Simulation summary

Calculations on a nearest-neighbor In_Hf–Cu_i pair in monoclinic hafnium oxide [P21/c, #14] (charge -1, spin 1/2, about C1 symmetry, nucleus: Hf with 7 O at 2.04 to 2.28 Å, 4.36 Å from the atom with the most spin) with DD-PBE0 on HSE06 geometries (remark: this charge is never the stable one) yield an atomic spin population (Voronoi partitioning) of 0.018 electrons.
Calculations on a nearest-neighbor B_Si–S_C pair in 4H-silicon carbide (4H polytype, charge 0, spin 1/2, on the hexagonal site of C and the hexagonal site of Si, about Cs symmetry, nucleus: C with 4 Si at 1.84 to 1.89 Å, 1.84 Å from the atom with the most spin) with DD-PBE0 on HSE06 geometries (remark: the cell is far too small for this state; sensitive to the k-mesh) yield an atomic spin population (Voronoi partitioning) of 0.017 electrons.